rev-vdW-DF2 gives the band of the Si-O stretch of OH bonded to Si (2 modes per cell) at the reacting site before the step O-H* + Hf(NEtMe)4 → O-Hf(NEtMe)3* + HNEtMe on 2×1-reconstructed (100) face of silicon with each row consisting of identically oriented OH–Si–Si–H dimers (1.2 nm² cell) a mean length of the stretching bonds of 1.685 Å. r2SCAN+rVV10 gives MeNH2 adsorbed on bare W(110) (coverage 0.88 per nm², intact) a shortest bond from adsorbate N to surface W of 2.27 Å, a largest change in C-N bond length on adsorption of 0.017 Å, a largest change in N-H bond length on adsorption of 0.006 Å and a largest change in C-H bond length on adsorption of -0.005 Å. HISS gives an O₂ molecule at an interstitial site in amorphous InGaZnO with an In:Ga:Zn ratio of 2:1:3 (at a site beside a void where it rests at charge 0 as a triplet O2 molecule, with O bonded to Zn at 2.29 Å, and O bonded to In at 2.55 Å) (remark: a learned potential made the glass; not checked against measurements, and a related check on crystals missed; one site in one model; includes a lasting rearrangement of the glass) a transition level below conduction band (0/-2) of 1.60 eV and a transition level below conduction band (-1/-2) of 1.57 eV. rev-vdW-DF2//r2SCAN+rVV10 predicts that NH₃ on the (101) surface of α-cristobalite SiO₂ carrying 4.9 OCH₃ groups per nm² (coverage 0.61 per nm², reacted: split into CH5N (with CH3 from the surface, unbound) and H (on O), 1 N-H bond opened) (remark: not checked against measurements; other products may be lower) has a reactive adsorption energy from the gas (negative if exothermic) of -0.83 eV. scalar-relativistic PBE0 gives an isolated Ge⁰–Sn⁰ atom pair (lowest electronic state found, relative to the separate atoms) (remark: not checked against measurements) an interaction energy (2.2 Å apart) of -1.902 eV. PBE0-D3(BJ)//ωB97X-D3(BJ) gives the insertion MoO₂Br₂(g) + SiF₂(g) → MoO₂(SiBrF₂)Br(g) (remark: the same calculation in ωB97M-V missed its lab check on activation energies; a lower saddle may exist; part of the path wasn't followed, so the barrier may be higher) a transition-state enthalpy at 298 K (relative to the separated reactants, singlet path) of -2.6 kJ/mol. rev-vdW-DF2 predicts that the dissociation of adsorbed CH₂NH into adsorbed CHNH and H on Ni(111) has a C-H distance in the transition state (breaking bond) of 1.58 Å, a magnitude of the transition state's imaginary frequency (rigid slab) of 847 cm-1, a net Bader charge on the adsorbate in the transition state of -0.45 e and a zero-point correction to the forward barrier of -0.11 eV. HSE06 gives orthorhombic RuTaB (Pmma) (r2SCAN structure, axes b < c < a) a product ρλ of resistivity and mean free path (constant mean free path, along a) of 28.0 ×10⁻¹⁶ Ω m², a product ρλ of resistivity and mean free path (constant mean free path, along b) of 7.12 ×10⁻¹⁶ Ω m², a product ρλ of resistivity and mean free path (constant mean free path, along c) of 82.3 ×10⁻¹⁶ Ω m² and a product ρλ of resistivity and mean free path (constant mean free path, from the conductivity's mean over directions) of 15.9 ×10⁻¹⁶ Ω m². B3LYP-D4/C-PCM predicts that the aqueous cleavage of the Al-N bond of [Al(OH)3-NH2]⁻ (a cluster model of AlN in an alkali) by water (3 further explicit waters, in pure water, hydrolysis) (remark: this method missed its lab check; the metal has fewer neighbors than in many solids, so may react far more easily than its film; the metal may hold too few waters; ωB97M-V's barriers on metals are below measured ones) has a Gibbs energy rise at 25 °C (between the two points that set ωB97M-V's barrier) of 3.3 kJ/mol. RPBE//rev-vdW-DF2 predicts that N(CH₃)₂ transfer from adsorbed CpAl(N(CH₃)₂)2 to the Al/Co-terminated CoAl(110) surface to leave adsorbed CpAl(N(CH₃)₂) has an energy of the transition state relative to the gas-phase reactant of -0.34 eV. HSE06 ΔSCF on r2SCAN+rVV10 geometries gives an N atom (bonded to 2 C) of intact adsorbed 1,2,4-triazole on amorphous HfO₂ surface with OH at an areal density of 6.7 nm⁻² (coverage 0.84 per nm²) (remark: not checked against measurements; one small patch, and a learned potential made the glass) a core-level N 1s binding-energy shift (relative to N bonded to 2 C in gaseous triazole) of -0.78 eV. r2SCAN-D4//ωB97X-D3(BJ) gives the gas-phase ligand exchange Ni(CH2CHCH2)Cp + Al(CH3)2Cl → NiCpCl + Al(CH2CHCH2)(CH3)2 (remark: not checked against measurements; spin-contaminated) a transition-state enthalpy at 298 K (relative to the separated reactants, singlet path, step 1 of 2) of 18.8 kJ/mol. r2SCAN gives a Si dangling bond (backed by two C and one N) near the interface of nitrided SiO2 on 4H-SiC(11-20) (0.7 Å into the 4H-SiC from interface 1) (remark: one site in one model; the same calculation in HSE06 failed its lab check) a transition level above valence band of 4H-SiC (+1/0) of 0.91 eV and a transition level above valence band of 4H-SiC (0/-1) of 2.37 eV. r2SCAN gives an O atom (bonded to 1 Ga and 3 Zn; 2.73 Å from the defect) at an O vacancy holding one H (charge -1; as H on metal; the missing O was bonded to 2 In and 2 Zn; nearest metals In at 2.0 Å, Zn at 2.0 Å, In at 2.5 Å, Zn at 2.8 Å and Ga at 3.6 Å) in amorphous InGaZnO₄ (remark: such values missed their lab check; a learned potential made the glass; it may ionize in a larger cell; metals trap two of the electrons, and in HSE06 such forms are almost never as stable as charge +1) a quadrupole coupling C_Q of ¹⁷O of 3.58 MHz and a field-gradient asymmetry η of 0.85. rev-vdW-DF2//r2SCAN+rVV10 gives HCOOH adsorbed on bare MgO(100) (coverage 0.71 per nm², reacted: split into CHO2 (on Mg) and H (on O), 1 O-H bond opened) (remark: other products may be lower) a reactive adsorption energy from the gas (negative if exothermic) of -1.37 eV. PBEsol ΔSCF on r2SCAN+rVV10 geometries gives a C atom (in C5H7O2; bonded to O and 2 C, and to N of the surface) of reacted acetylacetone (enol) (split into C5H7O2 (on Al and N) and H (on N)) on clean (101̄0)-oriented AlN surface (coverage 1.08 per nm²) (remark: its lab check passed, but had no case like this; other products may be lower) a core-level C 1s binding energy (from the vacuum level of the adsorbate-free surface, calibrated to one measured line) of 291.64 eV. r2SCAN+rVV10 predicts that a slab model of the orthorhombic Pbcn ZrO₂ (101) surface (free-standing, 8 cation layers) (indexed on a 5.0 × 5.6 × 5.2 Å cell, with 2 H2O taken up on each face per 41 Å² cell) (remark: not checked against measurements; the Pbcn crystal isn't quite a minimum; it may have no barrier to the lower form; only metastable) has an energy relative to the bulk monoclinic (P21/c) phase and free H2O at 0 K of 230.3 meV per cation and an energy above the lowest structure found for this film of 42 meV per cation. HSE06 on r2SCAN+rVV10 geometries gives tetragonal (P42/nmc) ZrO2 with Gd on 6.25% of the cation sites, Ce on 3.12% of the cation sites and compensating vacancies on 1.56% of the O sites (stress-free, one quasi-random Zr29Gd2CeO63 cell) (remark: not checked against measurements; 4f levels left out) a highest filled level relative to the polar Pca21 phase's (aligned at the anions) of -0.14 eV and a lowest empty level relative to the polar Pca21 phase's (aligned at the anions) of 0.31 eV. rev-vdW-DF2//r2SCAN+rVV10 predicts that the reaction HfCl4 → HfCl3* + Cl* at a full inhibitor layer of iodoethane (bound by EtI → C2H4* + I* + ½ H2; 2.5 per nm²), less one molecule per cell, on clean Ru(0001) (1.57 nm² cell) (remark: not checked against measurements; from a constrained structure, not a true saddle) has a transition-state energy (relative to the separated reactants) of -1.87 eV, an activation barrier (from the adsorbed state) of 0.43 eV and a shift of the transition-state energy by the inhibitor (inhibited less uninhibited surface, each at its best site) of 0.46 eV. r2SCAN+rVV10//rev-vdW-DF2 gives solid Ti2(OiPr)6Cl2 (molecular crystal, space group P43212, 4 formula units per primitive cell) (remark: the same calculation in rev-vdW-DF2 missed its lab check on differences between like compounds; melting and decomposition are ignored; a very soft mode may overstate the entropy and pressure) a log10 of the vapor pressure in Pa (0 °C) of -3.5, a log10 of the vapor pressure in Pa (25 °C) of -1.5, a log10 of the vapor pressure in Pa (50 °C) of 0.1, a log10 of the vapor pressure in Pa (100 °C) of 2.7 and a sublimation temperature at a vapor pressure of 1 Torr of 361 K. r2SCAN gives tetragonal Al₂Mg (I4₁/amd) (remark: not checked against measurements) a product ρλ of resistivity and mean free path (constant mean free path, along a) of 7.28 ×10⁻¹⁶ Ω m², a product ρλ of resistivity and mean free path (constant mean free path, along c) of 8.36 ×10⁻¹⁶ Ω m² and a product ρλ of resistivity and mean free path (constant mean free path, averaged over directions) of 7.61 ×10⁻¹⁶ Ω m². DLPNO-CCSD(T)/CBS//B3LYP-D4 plus ωB97M-V/SMD solvation gives the F⁻ pathway for Si–O cleavage of the SiO_xN_y model cluster Si(NH₂)₃-OSiH₃ in water (3 further explicit waters, etchant at 1 mol/L, associative path) (remark: this method missed its lab check) a Gibbs energy barrier at 25 °C (largest rise from the reactants or any minimum reached first) of 73.6 kJ/mol and a log10 of the Eyring rate per bond in s⁻¹ (25 °C, 1 mol/L of etchant) of -0.1. a collision-limit estimate on ωB97M(2)//PBE0-D3(BJ) predicts that the gas-phase reaction AlBr3 → AlBr2 + Br (remark: not checked against measurements) has a log10 of an upper bound on the high-pressure rate constant in s⁻¹ (200 °C) of -27.8, a log10 of an upper bound on the high-pressure rate constant in s⁻¹ (300 °C) of -20.0 and a log10 of an upper bound on the high-pressure rate constant in s⁻¹ (400 °C) of -14.5. ωB97M-V//ωB97X-D3(BJ) gives the protolytic elimination of HCl from HfCl₄ + HI to form HfCl₃I in the gas phase (remark: this method missed its lab check on activation energies) an activation enthalpy at 298 K (from separated reactants, singlet path) of 40.9 kJ/mol. ωB97M-V//ωB97X-D3(BJ) gives the gas-phase addition MoO2(acac)2 + SiH4 → MoH(O)(SiH3O)(acac)2 (acac: acetylacetonate) (remark: not checked against measurements) an activation enthalpy at 298 K (from separated reactants, singlet path) of 124.5 kJ/mol. HSE06 on r2SCAN geometries predicts that an O atom (bonded to 1 In and 2 Ga at 1.81 to 2.16 Å) in a-In–Ga–Zn–O with cation ratio In:Ga:Zn = 3:2:1 (defect-free, quenched sample 1) (remark: such values missed their lab check; a learned potential made the glass; the sign means little, as η is near 1) has a quadrupole coupling C_Q of ¹⁷O of 4.12 MHz. r2SCAN predicts that Cu at the Σ19 (116)[1-10] symmetric tilt grain boundary in bcc Mo (substituting on the most open Mo site, one solute atom per 0.61 nm²) (remark: this method missed its lab check) has a segregation energy from a substitutional site in bulk Mo (negative if bound) of -0.35 eV. HSE06-D3//r2SCAN+rVV10 gives InCl₃ on an isolated monolayer of MoS₂ (coverage 0.72 per nm², intact) (remark: not checked against measurements; counts from the monomer, though the vapour can be largely dimers) an adsorption energy (negative if bound) of -1.11 eV. PBEsol ΔSCF on HSE06 geometries gives an O atom (bonded to 3 Hf at 2.04 to 2.12 Å; 5.9 Å into the amorphous HfO2 from the interface) in a stack of HfO₂/Ga-terminated GaAs(001) (remark: atoms' shifts narrowly missed their lab check; one small model of the interface) a core-level O 1s binding-energy shift (relative to the mean line inside the amorphous HfO2) of -0.33 eV, an initial-state part of the O 1s shift (relative to the mean line inside the amorphous HfO2) of -0.36 eV and a final-state (screening) part of the O 1s shift (relative to the mean line inside the amorphous HfO2) of 0.03 eV. LAK + Boltzmann transport with a constant mean free path predicts that tetragonal CuHf₄P (P4/mcc) (r2SCAN structure) (remark: the same calculation in r2SCAN missed its lab check) has an apparent carrier density from the size of the mean Hall coefficient at 295 K of 2.49 ×10²² cm⁻³ and a Hall mobility at 295 K per nm of mean free path of 1.58 cm²/(V s). HSE06 gives wz-BeO with a cation-site Zn concentration of 41.7% (stress-free, one quasi-random Be28Zn20O48 cell) (remark: not checked against measurements) a static permittivity perpendicular to c (at fixed strain) of 11.58, a static permittivity along c (at fixed strain) of 9.77, an optical permittivity perpendicular to c of 3.29 and an optical permittivity along c of 3.36. ωB97X-D3(BJ) predicts that gaseous Ni(PF3)4⁻ (doublet, anion of: tetrakis(trifluorophosphine)nickel) has a Hirshfeld charge on the Ni atom of -0.29 e, a least positive Hirshfeld charge on one trifluorophosphine ligand of -0.52 e, a most positive Hirshfeld charge on one trifluorophosphine ligand of -0.07 e, a Hirshfeld spin population on the Ni atom of 0.05, a lowest Hirshfeld spin population on one trifluorophosphine ligand of 0.03 and a highest Hirshfeld spin population on one trifluorophosphine ligand of 0.87.